{"compound": "Heusler MnCo2Sn", "system": "tungsten incorporated on the manganese sublattice, 1 in 8", "method": "WC", "DOS within ~0.4 eV of EF [states/eV per atom]": 0.450, "spin polarization around the Fermi energy [%]": 32.58, "net magnetic moment of the simulation cell (spin only) [μB]": 38.99, "largest local magnetic moment (spin contribution) [μB]": 3.300}
{"compound": "Hf3Ti4N7", "space_group": "R3m", "system": "O substituting for N (site 1 of 7), 4.76% O", "method": "r²SCAN", "DOS within ~0.4 eV of EF [states/eV per atom]": 0.381}
{"compound": "Mo5Si3", "space_group": "C2/c", "method": "HSE", "DOS within ~0.4 eV of EF [states/eV per atom]": 0.495}
{"compound": "Co2Ni3Al2", "space_group": "#12", "system": "(1 1 0) slab, 9.8 Å film", "method": "GGA-PBEsol", "mean NN distance [Å]": 2.367, "height difference between the highest and lowest nuclei in the film [Å]": 8.836, "min. internuclear distance [Å]": 2.290}